Calculated properties

According to HISS, an O vacancy in amorphous In-Ga-Zn oxide (In:Ga:Zn = 4:1:1) (174-atom sample no. 7, Fermi level at the conduction band minimum, against ½O2) (remark: a learned potential made the glass; not checked against measurements) has a formation energy of the energetically most favourable site, charge +2 of 2.42 eV.